tetragonal AgGa2Zn (P4/mmm, #123) by DFT (r2SCAN) => N_4d(EF) of Ag in states/(eV·Ag atom) 0.070, N_3d(EF) of Zn in states/(eV·Zn atom) 0.010, N_4s(EF) of Ga in states/(eV·Ga atom) 0.11, N_4p(EF) of Ga in states/(eV·Ga atom) 0.30
orthorhombic Ag9La3Pd2 (Immm, #71) by DFT (r2SCAN) => N_5d(EF) of La in states/(eV·La atom) 0.86, N_4f(EF) of La in states/(eV·La atom) 0.094, N_4d(EF) of Pd in states/(eV·Pd atom) 0.16, N_4d(EF) of Ag in states/(eV·Ag atom) 0.040
tetragonal As4CrLa2Rh3 (P-4m2, #115) by DFT (r2SCAN) => N_5d(EF) of La in states/(eV·La atom) 0.36, N_4f(EF) of La in states/(eV·La atom) 0.093, N_3d(EF) of Cr in states/(eV·Cr atom) 0.61, N_4d(EF) of Rh in states/(eV·Rh atom) 0.49, N_4s(EF) of As in states/(eV·As atom) 0.038, N_4p(EF) of As in states/(eV·As atom) 0.26
SrMgCu (P-62m) by DFT (r2SCAN) => N_4d(EF) of Sr in states/(eV·Sr atom) 0.97, N_3d(EF) of Cu in states/(eV·Cu atom) 0.063
La6Ir2AsSe3 (C2/m) by r2SCAN+rVV10 => N_5d(EF) of La in states/(eV·La atom) 0.54, N_4f(EF) of La in states/(eV·La atom) 0.056, N_5d(EF) of Ir in states/(eV·Ir atom) 0.067, N_4s(EF) of As in states/(eV·As atom) 0.002, N_4p(EF) of As in states/(eV·As atom) 0.043, N_4p(EF) of Se in states/(eV·Se atom) 0.095
orthorhombic Co3FeMn4 (Immm, #71) by DFT (r2SCAN) => N_3d(EF) of Mn in states/(eV·Mn atom) 0.21, N_3d(EF) of Fe in states/(eV·Fe atom) 0.082, N_3d(EF) of Co in states/(eV·Co atom) 0.090
rhombohedral AlCo4Ge3 (R3, #146) by DFT (r2SCAN) => N_3d(EF) of Co in states/(eV·Co atom) 0.22, N_3p(EF) of Al in states/(eV·Al atom) 0.11, N_4s(EF) of Ge in states/(eV·Ge atom) 0.034, N_4p(EF) of Ge in states/(eV·Ge atom) 0.14
triclinic AuSTe2 (P-1, #2) by r2SCAN+rVV10 => N_5d(EF) of Au in states/(eV·Au atom) 0.12, N_5s(EF) of Te in states/(eV·Te atom) 0.031, N_5p(EF) of Te in states/(eV·Te atom) 0.35, N_3p(EF) of S in states/(eV·S atom) 0.30
orthorhombic Co6Ga6Mg (Immm, #71) by DFT (r2SCAN) => N_3d(EF) of Co in states/(eV·Co atom) 0.63, N_4s(EF) of Ga in states/(eV·Ga atom) 0.038, N_4p(EF) of Ga in states/(eV·Ga atom) 0.24
monoclinic Ca8CuN2 (C2/m, #12) by DFT (r2SCAN) => N_3d(EF) of Ca in states/(eV·Ca atom) 0.41, N_3d(EF) of Cu in states/(eV·Cu atom) 0.030, N_2p(EF) of N in states/(eV·N atom) 0.082
Li3V2F8 (P21/c) by r2SCAN+U => N_3d(EF) of V in states/(eV·V atom) 1.83, N_2p(EF) of F in states/(eV·F atom) 0.051
PbAlIrO6 (P-31c) by DFT (r2SCAN) => N_6s(EF) of Pb in states/(eV·Pb atom) 0.033, N_6p(EF) of Pb in states/(eV·Pb atom) 0.011, N_3p(EF) of Al in states/(eV·Al atom) 0.009, N_5d(EF) of Ir in states/(eV·Ir atom) 0.40, N_2p(EF) of O in states/(eV·O atom) 0.046
monoclinic Ge4MoTi (C2/m, #12) by DFT (r2SCAN) => N_3d(EF) of Ti in states/(eV·Ti atom) 0.89, N_4d(EF) of Mo in states/(eV·Mo atom) 0.44, N_4s(EF) of Ge in states/(eV·Ge atom) 0.022, N_4p(EF) of Ge in states/(eV·Ge atom) 0.13
W2Al3Ge (P1) by DFT (r2SCAN) => N_5d(EF) of W in states/(eV·W atom) 0.46, N_3p(EF) of Al in states/(eV·Al atom) 0.081, N_4s(EF) of Ge in states/(eV·Ge atom) 0.015, N_4p(EF) of Ge in states/(eV·Ge atom) 0.053
tetragonal CrHf4Zn3 (P4/mmm, #123) by DFT (r2SCAN) => N_5d(EF) of Hf in states/(eV·Hf atom) 0.60, N_3d(EF) of Cr in states/(eV·Cr atom) 0.90, N_3d(EF) of Zn in states/(eV·Zn atom) 0.010
tetragonal Ge2NiSrZn (I-4m2, #119) by DFT (r2SCAN) => N_4d(EF) of Sr in states/(eV·Sr atom) 0.30, N_3d(EF) of Ni in states/(eV·Ni atom) 0.70, N_3d(EF) of Zn in states/(eV·Zn atom) 0.017, N_4s(EF) of Ge in states/(eV·Ge atom) 0.037, N_4p(EF) of Ge in states/(eV·Ge atom) 0.36
trigonal AgIrO6V (P-31c, #163) by DFT (r2SCAN) => N_4d(EF) of Ag in states/(eV·Ag atom) 0.33, N_5d(EF) of Ir in states/(eV·Ir atom) 0.55, N_3d(EF) of V in states/(eV·V atom) 0.17, N_2p(EF) of O in states/(eV·O atom) 0.14
cubic AuLaPt4 (F-43m, #216) by DFT (r2SCAN) => N_5d(EF) of La in states/(eV·La atom) 0.28, N_4f(EF) of La in states/(eV·La atom) 0.056, N_5d(EF) of Pt in states/(eV·Pt atom) 0.50, N_5d(EF) of Au in states/(eV·Au atom) 0.049
triclinic Ag2Br8KSb (P-1, #2) by r2SCAN+rVV10 => N_4d(EF) of Ag in states/(eV·Ag atom) 0.27, N_5s(EF) of Sb in states/(eV·Sb atom) 0.40, N_5p(EF) of Sb in states/(eV·Sb atom) 0.035, N_4p(EF) of Br in states/(eV·Br atom) 0.35
trigonal Ni8Sc3Y (P3m1, #156) by DFT (r2SCAN) => N_4d(EF) of Y in states/(eV·Y atom) 0.43, N_3d(EF) of Sc in states/(eV·Sc atom) 0.47, N_3d(EF) of Ni in states/(eV·Ni atom) 0.62
monoclinic Cl6La2Rb (C2/c, #15) by r2SCAN+rVV10 => N_5d(EF) of La in states/(eV·La atom) 0.23, N_4f(EF) of La in states/(eV·La atom) 0.23, N_3p(EF) of Cl in states/(eV·Cl atom) 0.008
hexagonal AsFe (P6_3/mmc, #194) by DFT (r2SCAN) => N_3d(EF) of Fe in states/(eV·Fe atom) 0.78, N_4s(EF) of As in states/(eV·As atom) 0.033, N_4p(EF) of As in states/(eV·As atom) 0.16
Cu2AgAu2Zn2 (C2/m) by DFT (r2SCAN) => N_3d(EF) of Cu in states/(eV·Cu atom) 0.070, N_4d(EF) of Ag in states/(eV·Ag atom) 0.041, N_5d(EF) of Au in states/(eV·Au atom) 0.055, N_3d(EF) of Zn in states/(eV·Zn atom) 0.006
cubic Co3Mo3N (Fd-3m, #227) by DFT (r2SCAN) => N_4d(EF) of Mo in states/(eV·Mo atom) 0.56, N_3d(EF) of Co in states/(eV·Co atom) 0.84, N_2p(EF) of N in states/(eV·N atom) 0.085